{"compound": "Zr5Co2Pt", "space_group": "I4/mcm", "method": "r²SCAN", "plasma frequency [eV]": 2.49, "rms Fermi velocity [×10⁵ m/s]": 2.03, "resistivity times mean free path [×10⁻¹⁶ Ω m²]": 17.8, "lowest plasma frequency [eV]": 1.91, "highest plasma frequency [eV]": 2.74, "resistivity times mean free path along best axis [×10⁻¹⁶ Ω m²]": 15.2}
{"compound": "La₂Mg₄CoRh intermetallic", "space_group": "Amm2", "method": "r²SCAN", "plasma frequency [eV]": 2.90, "rms Fermi velocity [×10⁵ m/s]": 3.56, "resistivity times mean free path [×10⁻¹⁶ Ω m²]": 22.6, "lowest plasma frequency [eV]": 2.36, "highest plasma frequency [eV]": 3.60, "resistivity times mean free path along best axis [×10⁻¹⁶ Ω m²]": 15.7}
{"compound": "TiWMoCr intermetallic", "space_group": "F4̄3m", "method": "r²SCAN", "plasma frequency [eV]": 4.46, "rms Fermi velocity [×10⁵ m/s]": 3.83, "resistivity times mean free path [×10⁻¹⁶ Ω m²]": 10.2}
{"compound": "Ca₃IrZn intermetallic", "space_group": "P2₁/c", "method": "r²SCAN", "plasma frequency [eV]": 2.68, "rms Fermi velocity [×10⁵ m/s]": 3.22, "resistivity times mean free path [×10⁻¹⁶ Ω m²]": 24.2, "lowest plasma frequency [eV]": 2.18, "highest plasma frequency [eV]": 3.30, "resistivity times mean free path along best axis [×10⁻¹⁶ Ω m²]": 16.3}
{"compound": "EuIr₂ intermetallic", "space_group": "Fd3̄m", "method": "r²SCAN", "plasma frequency [eV]": 3.65, "rms Fermi velocity [×10⁵ m/s]": 2.62, "resistivity times mean free path [×10⁻¹⁶ Ω m²]": 12.2, "spin polarisation of current [%]": -31}
{"compound": "YScMgIn intermetallic", "space_group": "F4̄3m", "method": "r²SCAN", "plasma frequency [eV]": 2.72, "rms Fermi velocity [×10⁵ m/s]": 3.24, "resistivity times mean free path [×10⁻¹⁶ Ω m²]": 22.5}
{"compound": "ScCu₃Zn₆ intermetallic", "space_group": "P2₁/c", "method": "r²SCAN", "plasma frequency [eV]": 4.63, "rms Fermi velocity [×10⁵ m/s]": 5.80, "resistivity times mean free path [×10⁻¹⁶ Ω m²]": 14.2, "lowest plasma frequency [eV]": 4.28, "highest plasma frequency [eV]": 5.02, "resistivity times mean free path along best axis [×10⁻¹⁶ Ω m²]": 12.5}
{"compound": "ScNi₄Ga intermetallic", "space_group": "F4̄3m", "method": "r²SCAN", "plasma frequency [eV]": 3.64, "rms Fermi velocity [×10⁵ m/s]": 2.92, "resistivity times mean free path [×10⁻¹⁶ Ω m²]": 11.4}
{"compound": "La₆SbS₅", "space_group": "C2/m", "method": "r2SCAN+rVV10", "plasma frequency [eV]": 3.56, "rms Fermi velocity [×10⁵ m/s]": 5.11, "resistivity times mean free path [×10⁻¹⁶ Ω m²]": 20.8, "lowest plasma frequency [eV]": 3.29, "highest plasma frequency [eV]": 3.74, "resistivity times mean free path along best axis [×10⁻¹⁶ Ω m²]": 19.4}
{"compound": "Sr2AmRuO6", "space_group": "P21/c", "method": "r²SCAN", "plasma frequency [eV]": 0.28, "rms Fermi velocity [×10⁵ m/s]": 0.99, "resistivity times mean free path [×10⁻¹⁶ Ω m²]": 684, "lowest plasma frequency [eV]": 0.22, "highest plasma frequency [eV]": 0.31, "resistivity times mean free path along best axis [×10⁻¹⁶ Ω m²]": 584}
{"compound": "Ti₂FeSb (titanium iron antimonide)", "space_group": "P2₁/m", "method": "r²SCAN", "plasma frequency [eV]": 2.08, "rms Fermi velocity [×10⁵ m/s]": 2.33, "resistivity times mean free path [×10⁻¹⁶ Ω m²]": 28.7, "lowest plasma frequency [eV]": 1.81, "highest plasma frequency [eV]": 2.29, "resistivity times mean free path along best axis [×10⁻¹⁶ Ω m²]": 25.8}
{"compound": "Li₅Sr₂Ag₅ intermetallic", "space_group": "Pmmm", "method": "r²SCAN", "plasma frequency [eV]": 4.54, "rms Fermi velocity [×10⁵ m/s]": 6.92, "resistivity times mean free path [×10⁻¹⁶ Ω m²]": 17.4, "lowest plasma frequency [eV]": 4.07, "highest plasma frequency [eV]": 5.26, "resistivity times mean free path along best axis [×10⁻¹⁶ Ω m²]": 13.6}
{"compound": "La4Ni3Pd", "space_group": "Pmm2", "method": "r²SCAN", "plasma frequency [eV]": 4.12, "rms Fermi velocity [×10⁵ m/s]": 4.55, "resistivity times mean free path [×10⁻¹⁶ Ω m²]": 13.9, "lowest plasma frequency [eV]": 3.23, "highest plasma frequency [eV]": 4.70, "resistivity times mean free path along best axis [×10⁻¹⁶ Ω m²]": 10.7}
{"compound": "Mg₂Pd₂CuZn₅ intermetallic", "space_group": "P4/mbm", "method": "r²SCAN", "plasma frequency [eV]": 5.56, "rms Fermi velocity [×10⁵ m/s]": 7.78, "resistivity times mean free path [×10⁻¹⁶ Ω m²]": 13.6, "lowest plasma frequency [eV]": 5.36, "highest plasma frequency [eV]": 5.94, "resistivity times mean free path along best axis [×10⁻¹⁶ Ω m²]": 12.6}
{"compound": "Cu₁₄AuAs (copper gold arsenide)", "space_group": "Amm2", "method": "r²SCAN", "plasma frequency [eV]": 5.26, "rms Fermi velocity [×10⁵ m/s]": 6.48, "resistivity times mean free path [×10⁻¹⁶ Ω m²]": 12.3, "lowest plasma frequency [eV]": 4.99, "highest plasma frequency [eV]": 5.61, "resistivity times mean free path along best axis [×10⁻¹⁶ Ω m²]": 10.8}
{"compound": "SrAl₂ intermetallic", "space_group": "P4/nmm", "method": "r²SCAN", "plasma frequency [eV]": 2.20, "rms Fermi velocity [×10⁵ m/s]": 5.11, "resistivity times mean free path [×10⁻¹⁶ Ω m²]": 58.9, "lowest plasma frequency [eV]": 0.82, "highest plasma frequency [eV]": 2.63, "resistivity times mean free path along best axis [×10⁻¹⁶ Ω m²]": 42.8}
{"compound": "SrCaAu6", "space_group": "Pm-3", "method": "r²SCAN", "plasma frequency [eV]": 5.50, "rms Fermi velocity [×10⁵ m/s]": 9.43, "resistivity times mean free path [×10⁻¹⁶ Ω m²]": 15.9}
{"compound": "Zr₄PdAg intermetallic", "space_group": "P4/mmm", "method": "r²SCAN", "plasma frequency [eV]": 3.80, "rms Fermi velocity [×10⁵ m/s]": 5.08, "resistivity times mean free path [×10⁻¹⁶ Ω m²]": 18.7, "lowest plasma frequency [eV]": 3.17, "highest plasma frequency [eV]": 4.07, "resistivity times mean free path along best axis [×10⁻¹⁶ Ω m²]": 15.6}
{"compound": "TiVAs (titanium vanadium arsenide)", "space_group": "Pnma", "method": "r²SCAN", "plasma frequency [eV]": 2.57, "rms Fermi velocity [×10⁵ m/s]": 2.87, "resistivity times mean free path [×10⁻¹⁶ Ω m²]": 23.1, "lowest plasma frequency [eV]": 2.33, "highest plasma frequency [eV]": 2.69, "resistivity times mean free path along best axis [×10⁻¹⁶ Ω m²]": 21.1}
{"compound": "Au₆Zn intermetallic", "space_group": "P4/mmm", "method": "r²SCAN", "plasma frequency [eV]": 6.33, "rms Fermi velocity [×10⁵ m/s]": 10.5, "resistivity times mean free path [×10⁻¹⁶ Ω m²]": 13.8, "lowest plasma frequency [eV]": 6.06, "highest plasma frequency [eV]": 6.84, "resistivity times mean free path along best axis [×10⁻¹⁶ Ω m²]": 11.9}
{"compound": "Zr₂Fe intermetallic", "space_group": "I4/mcm", "method": "r²SCAN", "plasma frequency [eV]": 3.43, "rms Fermi velocity [×10⁵ m/s]": 2.61, "resistivity times mean free path [×10⁻¹⁶ Ω m²]": 11.8, "lowest plasma frequency [eV]": 3.21, "highest plasma frequency [eV]": 3.53, "resistivity times mean free path along best axis [×10⁻¹⁶ Ω m²]": 11.3}
{"compound": "Sr₃Pt₂P₄ (strontium platinum phosphide)", "space_group": "C2/m", "method": "r²SCAN", "plasma frequency [eV]": 3.47, "rms Fermi velocity [×10⁵ m/s]": 4.93, "resistivity times mean free path [×10⁻¹⁶ Ω m²]": 23.2, "lowest plasma frequency [eV]": 1.74, "highest plasma frequency [eV]": 4.81, "resistivity times mean free path along best axis [×10⁻¹⁶ Ω m²]": 14.0}
{"compound": "IrPdZn₅ intermetallic", "space_group": "P4/mmm", "method": "r²SCAN", "plasma frequency [eV]": 6.87, "rms Fermi velocity [×10⁵ m/s]": 9.27, "resistivity times mean free path [×10⁻¹⁶ Ω m²]": 10.3, "lowest plasma frequency [eV]": 6.22, "highest plasma frequency [eV]": 7.17, "resistivity times mean free path along best axis [×10⁻¹⁶ Ω m²]": 9.39}
{"compound": "Y₂In₃Si (yttrium indium silicide)", "space_group": "Pmm2", "method": "r²SCAN", "plasma frequency [eV]": 3.68, "rms Fermi velocity [×10⁵ m/s]": 5.65, "resistivity times mean free path [×10⁻¹⁶ Ω m²]": 22.0, "lowest plasma frequency [eV]": 3.52, "highest plasma frequency [eV]": 3.81, "resistivity times mean free path along best axis [×10⁻¹⁶ Ω m²]": 20.0}
{"compound": "Y₂ScIn₉ intermetallic", "space_group": "P4/mmm", "method": "r²SCAN", "plasma frequency [eV]": 5.77, "rms Fermi velocity [×10⁵ m/s]": 7.94, "resistivity times mean free path [×10⁻¹⁶ Ω m²]": 12.8, "lowest plasma frequency [eV]": 5.75, "highest plasma frequency [eV]": 5.81, "resistivity times mean free path along best axis [×10⁻¹⁶ Ω m²]": 12.8}
{"compound": "Y3Ru2Sn7", "space_group": "Cmmm", "method": "r²SCAN", "plasma frequency [eV]": 3.25, "rms Fermi velocity [×10⁵ m/s]": 4.12, "resistivity times mean free path [×10⁻¹⁶ Ω m²]": 21.5, "lowest plasma frequency [eV]": 2.31, "highest plasma frequency [eV]": 3.92, "resistivity times mean free path along best axis [×10⁻¹⁶ Ω m²]": 15.4}
{"compound": "ZrTaMn2", "space_group": "P4/mmm", "method": "r²SCAN", "plasma frequency [eV]": 5.42, "rms Fermi velocity [×10⁵ m/s]": 5.65, "resistivity times mean free path [×10⁻¹⁶ Ω m²]": 10.0, "lowest plasma frequency [eV]": 5.40, "highest plasma frequency [eV]": 5.44, "resistivity times mean free path along best axis [×10⁻¹⁶ Ω m²]": 10.0}
{"compound": "TaFe₃ intermetallic", "space_group": "R3m", "method": "r²SCAN", "plasma frequency [eV]": 2.94, "rms Fermi velocity [×10⁵ m/s]": 2.48, "resistivity times mean free path [×10⁻¹⁶ Ω m²]": 15.7, "lowest plasma frequency [eV]": 2.65, "highest plasma frequency [eV]": 3.07, "resistivity times mean free path along best axis [×10⁻¹⁶ Ω m²]": 14.5}
{"compound": "GaSn₅Te₆ (gallium tin telluride)", "space_group": "C2/m", "method": "r2SCAN+rVV10", "plasma frequency [eV]": 3.76, "rms Fermi velocity [×10⁵ m/s]": 7.44, "resistivity times mean free path [×10⁻¹⁶ Ω m²]": 27.5, "lowest plasma frequency [eV]": 3.56, "highest plasma frequency [eV]": 3.94, "resistivity times mean free path along best axis [×10⁻¹⁶ Ω m²]": 26.0}
{"compound": "HgBiAs (mercury bismuth arsenide)", "space_group": "R3m", "method": "r2SCAN+rVV10", "plasma frequency [eV]": 2.66, "rms Fermi velocity [×10⁵ m/s]": 6.69, "resistivity times mean free path [×10⁻¹⁶ Ω m²]": 49.0, "lowest plasma frequency [eV]": 2.65, "highest plasma frequency [eV]": 2.66, "resistivity times mean free path along best axis [×10⁻¹⁶ Ω m²]": 48.0}
{"compound": "CrCo2ZnN", "space_group": "P4/mmm", "method": "r²SCAN", "plasma frequency [eV]": 3.00, "rms Fermi velocity [×10⁵ m/s]": 2.77, "resistivity times mean free path [×10⁻¹⁶ Ω m²]": 17.7, "lowest plasma frequency [eV]": 2.28, "highest plasma frequency [eV]": 4.08, "resistivity times mean free path along best axis [×10⁻¹⁶ Ω m²]": 9.07}
{"compound": "Mo₂AlC (molybdenum aluminum carbide)", "space_group": "R3m", "method": "r²SCAN", "plasma frequency [eV]": 5.11, "rms Fermi velocity [×10⁵ m/s]": 5.47, "resistivity times mean free path [×10⁻¹⁶ Ω m²]": 10.8, "lowest plasma frequency [eV]": 3.34, "highest plasma frequency [eV]": 5.80, "resistivity times mean free path along best axis [×10⁻¹⁶ Ω m²]": 8.86}